Calculations on the recoil ejection of TiF from the surface of initially clean TiN(100) in which N is replaced by 3 F, 5.6 per square nanometre (outward normal recoil direction for the entire TiF unit, held by 1 Ti-N and 3 Ti-F bonds to the surface, Ti 0.74 Å below the uppermost atom, 0.71 nm² slab at 0 K) with r2SCAN (remark: not checked against measurements) yield a frozen-atom removal energy (to take neutral TiF far away with every atom frozen) of 8.45 eV.
With r2SCAN+rVV10, we obtain for Ru on Al's site in GaAlSb2 in P-4m2 (an ordered alloy) a distance from the Ru atom to its nearest neighbour, Sb (charge +1) of 2.54 Å, a displacement of the Ru atom from the lattice site (charge +1) of 0.07 Å, a distance from the Ru atom to its nearest neighbour, Sb (charge 0) of 2.55 Å and a displacement of the Ru atom from the lattice site (charge 0) of 0.07 Å.
Calculations on a knocked-on hafnium atom in hafnium oxide (HfO2) (baddeleyite, monoclinic angle β = 99°, a < b < c, 7 O nearest neighbours, 192-atom box at 0 K, PKA kicked along [-0.66 0.46 -1], 10° off the direction to a bonded neighbour, path passing 0.4 Å from the O atom 2.2 Å in front, single trajectory with a 61.6 eV PKA) with r2SCAN (remark: not checked against measurements) yield a potential energy over the perfect crystal's (at the trajectory's highest frame) of 45.08 eV.
Calculations on Al on Si's site next to interstitial Cr in diamond cubic Si in Fd-3m (net spin 4 μB at charge +1 and 5 μB at charge 0) with HSE06 yield a mass-weighted displacement ΔQ between the charge states (+1/0) of 1.05 amu^½ Å and a largest displacement of an atom between the charge states (+1/0) of 0.07 Å.
Calculations on one N2 molecule in amorphous GeSe (at one cell's lowest site, centred 2.87 Å from the nearest atom of the undisturbed glass, closest contact N to Ge 3.07 Å, at rest) with r2SCAN+rVV10 (remark: a learned potential made the glass) yield a harmonic wavenumber of the guest with the glass held still (highest mode) of 2430 cm-1, a harmonic wavenumber of the guest with the glass held still (2nd highest mode) of 200 cm-1, a harmonic wavenumber of the guest with the glass held still (3rd highest mode) of 160 cm-1, a harmonic wavenumber of the guest with the glass held still (4th highest mode) of 140 cm-1, a harmonic wavenumber of the guest with the glass held still (5th highest mode) of 110 cm-1 and a harmonic wavenumber of the guest with the glass held still (6th highest mode) of 100 cm-1.
Calculations on a copper–magnesium defect pair (Cu_i–Mg_Al) in α-alumina in R-3c (charge -1, spin 1/2, about C3 symmetry, nucleus: Cu with 2 Al at 2.12 to 2.35 Å and 6 O at 2.14 to 2.18 Å, part of the defect, 2.12 Å from the atom with the most spin) with HSE06 (remark: this charge is never the stable one) yield a net spin on the atom (in its Voronoi cell) of 0.222 electrons, a net s spin on the atom (in its PAW sphere) of 0.085 electrons, a net p spin on the atom (in its PAW sphere) of 0.032 electrons and a net d spin on the atom (in its PAW sphere) of 0.028 electrons.
With LC-ωPBE-D3(BJ)/SMD//B3LYP-D4, we obtain for GeH(SiH3)(OH)-SiH3 + NH4⁺/F⁻ (aqueous Ge–Si cleavage, SiGe cluster model) (extra explicit H2O: 3, etchant: 1 mol/L, preassociated, pathway: direct, no adduct) (remark: this method missed its lab check; the change with temperature is unreliable; rough, as its top isn't a saddle; ωB97M-V's barriers for Ge and SiGe are far above those from measured etch rates) a log10 of the Eyring rate per bond in s⁻¹ (80 °C, 1 mol/L of preassociated etchant) of -11.0.
Calculations on a 4-layer stack of MoSi2N4 in AbBcBbA BcCaCcB CaAbAaC BcCaCcB stacking (bottom-up stacking notation, uppercase anions) with rev-vdW-DF2 (remark: not checked against measurements; this method probably binds layers somewhat too strongly) yield an interlayer binding energy (per interface) of 22.92 meV/Å².
Calculations on the band of the symmetric N-H stretch of NH2 bonded to Hf (3 modes per cell) at the reacting site before the step N-H* + N-Hf(NH2)3* → (N)2Hf(NH2)2* + NH3 (earlier: HfCl4 binds at N-H and loses Cl as HCl, then NH3 replaces the grafted group's Cl with NH2, releasing HCl (three times)) on β-Si3N4(0001) covered with NH2 (6.0 nm⁻²) and NH (6.0 nm⁻²) (A_cell = 1.5 nm²) with PBEsol yield a mean length of the stretching bonds of 1.023 Å.
Calculations on an ordered monolayer of the carboxylic acid C19H38O2 (R-COOH → RCOO* + ½ H2, R = octadecyl) on bare CoSi2(111), ending in a Si-Co-Si trilayer (molecules packed at 4.1 per nm², 2 to a cell) with BEEF-vdW on rev-vdW-DF2 geometries (remark: this kind of calculation missed its lab check; such changes were mostly too negative) yield a change in work function on coating of -2.46 eV.
With RPBE//r2SCAN+rVV10, we obtain for the reaction Sr(NH3)* + 2 F* → Sr vacancy + SrF2(NH3)(g) at a top Sr atom (originally bonded to 7 F) on (111)-oriented SrF2 surface (A = 1.29 nm² per surface cell) (remark: not checked against measurements) a desorption energy of the etch product of 4.67 eV.
Calculations on a germanium–iron defect pair (Ge_Ga–Fe_Ga) in wurtzite gallium nitride (charge 0, spin 2, about C1 symmetry, nucleus: Ge with 4 N at 1.83 to 1.89 Å, part of the defect, 3.22 Å from the atom with the most spin) with PBEsol on HSE06 geometries yield a quadrupole coupling eQVzz/h of ⁷³Ge of 16.8 MHz and a net spin on the atom (in its Voronoi cell) of 0.005 electrons.
With r2SCAN+rVV10//rev-vdW-DF2, we obtain for Al-terminated Ni2Al3(10-11) slab with adsorbed cyclo[C(CHCH2)CHCHCHCH] (remark: the same calculation in rev-vdW-DF2 missed its lab check) a formation energy (against CH4(g) and H2(g)) of 6.63 eV.
Calculations on (V, N)-codoped ZrO2 in the antipolar Pbca structure (3.12% cation and 1.56% anion substitution, respectively) (stress-free, Zr31VO63N SQS supercell, one configuration) with r2SCAN+rVV10 yield a volume per cation site of 33.47 Å³.
Calculations on BAs (F-43m) with S on 1.56% of the As sites (5.7×10²⁰ cm⁻³) (periodic array of neutral dopants, at the undoped r2SCAN lattice) with r2SCAN (remark: the same calculation in HSE06 missed its lab check) yield a change from spin-orbit coupling in the optical effective mass (undoped host with as many electrons in rigid bands) of 0.0 %.
Calculations on the band of the Hf-Cl stretch of Cl bonded to Hf (the higher in wavenumber of 2 such; one mode per cell) at the reacting site after the step Ge-O-H* + HfCl4 → Ge-O-HfCl3* + HCl (earlier: GeCl4 binds at O-H and loses Cl as HCl, then H2O replaces the grafted group's Cl with OH, releasing HCl (three times)) on α-cristobalite SiO2(101) with 4.9 single silanols per nm² (1.6 nm² cell) with r2SCAN+rVV10 (remark: the product may have lower forms) yield a mean length of the stretching bonds of 2.306 Å and a Cartesian force constant between the bond's two atoms (along the bond) of 15.9 eV/Å².
Calculations on F on O's site next to P on Si's site in Si2N2O in Cmc21 (charge +1, spin 1/2, about C1 symmetry, nucleus: O with 2 Si at 1.61 to 1.63 Å, 2.98 Å from the atom with the most spin) with PBEsol on HSE06 geometries yield an isotropic ¹⁷O hyperfine coupling a of -4.47 MHz, an axial ¹⁷O hyperfine coupling b (A∥ = a + 2b) of -2.80 MHz, a quadrupole coupling eQVzz/h of ¹⁷O of -4.88 MHz and a net spin on the atom (in its Voronoi cell) of 0.030 electrons.
Calculations on H_i near a-Al2O3 on β-Ga2O3(-201) (0.2 Å into the β-Ga2O3 from interface 1, bonded to 1 O at charge +1, bonded to 3 Al at charge -1) with HSE06 (remark: one site in one model; one charge is only metastable; its depth differs with its charge; this method missed its lab check) yield a transition level above valence band of amorphous Al2O3 (+1/-1) of 3.78 eV and a transition level below conduction band of amorphous Al2O3 (+1/-1) of 1.66 eV.
With r2SCAN, we obtain for the Co-doped Σ7 (321)[-111] symmetric tilt grain boundary of fcc Cu (occupying Cu lattice sites, 4.18 solutes per nm²) (remark: the solute's site lies off the boundary plane) a shortest Co-Cu distance of 2.45 Å, a Bader charge of the Co solute of 0.21 e, an expansion normal to the boundary, relative to the clean one of 0.00 Å and a magnetic moment of the Co solute of 1.84 μB.
With LAK on r2SCAN geometries, we obtain for an O atom (bonded to 1 In and 2 Ga; 3.86 Å from the defect) at interstitial H (charge -1; as a hydroxyl; nearest metals Zn at 2.4 Å, Zn at 2.4 Å, Zn at 2.4 Å, Ga at 2.6 Å and In at 2.7 Å) in amorphous multicomponent oxide with In, Ga and Zn cations in a mole ratio of 1:3:2 (remark: such values missed their lab check; a learned potential made the glass; metals trap two of the electrons, and in HSE06 such forms are almost never as stable as charge +1; includes a lasting rearrangement of the glass) a quadrupole coupling C_Q of ¹⁷O of 4.79 MHz.
With RPBE//rev-vdW-DF2, we obtain for the dissociation of adsorbed SiI3OCH(CH3)2 into adsorbed CH3CH(CH3)O and SiI3 on Si-terminated C49 TiSi2(021) (lattice parameters a < c < b) (remark: only an estimate, as no saddle converged; further bonds break past the saddle; the reactant is unbound in this method, so this means little) an activation barrier from the adsorbed reactant of 0.59 eV.
Calculations on gaseous SbMe2(NiPr2) (name: (diisopropylamido)dimethylantimony) with binary-encounter-Bethe (BEB) theory on G0W0 levels//ωB97X-D3(BJ) (remark: this method missed its lab check) yield a peak total electron-impact ionization cross section of 32.2 Å².
Calculations on antipolar orthorhombic (Pbca) HfO2 doped with 6.25 cat.% Gd, charge-compensated by oxygen vacancies on 1.56% of the O sites (-1% biaxial strain relative to the polar phase's (111) plane, lowest-energy orientation for this phase, one Hf30Gd2O63 SQS cell) with LDA (remark: not checked against measurements) yield a shortest edge of the pseudocubic cell of 4.978 Å, a middle edge of the pseudocubic cell of 5.011 Å and a longest edge of the pseudocubic cell of 5.163 Å.
With r2SCAN, we obtain for an O atom (bonded to 2 In and 2 Zn; 2.70 Å from the defect) at interstitial H (charge -1; as H on metal; nearest metals In at 1.9 Å, In at 2.0 Å, Zn at 2.8 Å, In at 2.9 Å and Zn at 3.1 Å) in amorphous In-Zn oxide (In:Zn = 1:2) (remark: not checked against measurements; a learned potential made the glass; usually not the lowest form at this charge; without the cell's charged background, about 0.2 eV higher per unit of positive charge; with the core hole its sign may differ) an initial-state O 1s binding-energy shift (relative to its element's mean in the defect-free film) of -0.61 eV and an initial-state O 1s binding-energy shift (relative to the same atom without the defect) of -0.15 eV.
Calculations on a surface Ti atom (bonded to 5 O and H, and to C of the adsorbate; 0.7 Å below the adsorbate-free surface's top heavy atom) beside intact adsorbed AlEt3 on bare (101) surface of anatase TiO2 (at a coverage of 0.86/nm²) with PBEsol ΔSCF on r2SCAN+rVV10 geometries (remark: its lab check passed, but had no case like this; its calibration, in a metal, may not carry over; at best metastable, as a reacted form is lower; less sure, as electrons probably drifted into a level that the hole pulls down; less sure for a transition metal in a compound) yield a core-level Ti 2p3/2 binding energy (from the vacuum level of the adsorbate-free surface, calibrated to one measured line) of 462.73 eV.
With r2SCAN, we obtain for Cl on As's site in Al8SbAs7 in F-43m (an ordered alloy, on the 24g site with 4 Al neighbours at a mean 2.47 Å) a Bader charge of the Cl atom (defect charge +2) of -0.92 e and a Bader charge of the Cl atom (defect charge 0) of -0.95 e.
Calculations on an O atom (bonded to 2 Ga and 1 Zn; 3.16 Å from the defect) at interstitial H (charge -1; as a hydroxyl; nearest metals Ga at 2.5 Å, Ga at 2.6 Å, Zn at 2.6 Å, Zn at 2.9 Å and Zn at 3.4 Å) in amorphous gallium zinc oxide with an atomic Ga:Zn ratio of 1:1 with r2SCAN (remark: not checked against measurements; a learned potential made the glass; metals trap two of the electrons; includes a lasting rearrangement of the glass; without the cell's charged background, about 0.2 eV higher per unit of positive charge; with the core hole its sign may differ) yield an initial-state O 1s binding-energy shift (relative to its element's mean in the defect-free film) of 0.15 eV and an initial-state O 1s binding-energy shift (relative to the same atom without the defect) of -0.02 eV.
With PBE0-D3(BJ)/SMD//B3LYP-D4, we obtain for the aqueous cleavage of the Si-N bond of Si(CH3)(NH2)2-NHSiH3 (a cluster model of SiCN) by OH⁻ with N(CH3)4⁺ (3 further explicit waters, etchant at 1 mol/L, its parts already together, associative path) (remark: this method missed its lab check; the change with temperature is unreliable; ωB97M-V's Si-N barriers are far below those from measured etch rates) a log10 of the Eyring rate per bond in s⁻¹ (80 °C, 1 mol/L of preassociated etchant) of 0.6.
Calculations on an ordered monolayer of the sulfonic acid C12H26O3S (R-SO3H → RSO3* + H*, R = dodecyl, H* on a surface anion) on unpassivated (0001) face of hexagonal La2O3 (molecules packed at 3.74 per nm², 2 to a cell) with r2SCAN+rVV10 on rev-vdW-DF2 geometries (remark: this kind of calculation missed its lab check; such changes were mostly too negative; includes a rearrangement of the surface) yield a change in work function on coating (the step in the vacuum level, with no band bending) of -1.08 eV.
Calculations on an O atom (bonded to 4 In; 2.34 Å from the defect) at interstitial H (charge -1; as H on metal; nearest metals In at 1.8 Å, In at 1.9 Å, In at 2.9 Å, In at 3.2 Å and In at 3.3 Å) in amorphous indium gallium oxide with an atomic In:Ga ratio of 3:1 with r2SCAN (remark: such values missed their lab check; a learned potential made the glass; usually not the lowest form at this charge) yield a quadrupole coupling C_Q of ¹⁷O of 3.52 MHz and a field-gradient asymmetry η of 0.15.
With RPBE//r2SCAN+rVV10, we obtain for the reaction Bi (adatom) + Sb (top layer) → Bi (top layer) + Sb (adatom) (incorporation of an adatom) on clean GaSb (110) facet (lateral cell area of 1.58 nm²) (remark: not checked against measurements) an incorporation energy (negative if favourable) of 0.21 eV.
With DD-r2SCAN, we obtain for a vacancy on the beryllium sublattice in bromellite (beryllium oxide) (net magnetization 2 μB (q = 0), 1 μB (q = -1)) a mass-weighted displacement ΔQ between the charge states (0/-1) of 1.01 amu^½ Å and a largest displacement of an atom between the charge states (0/-1) of 0.18 Å.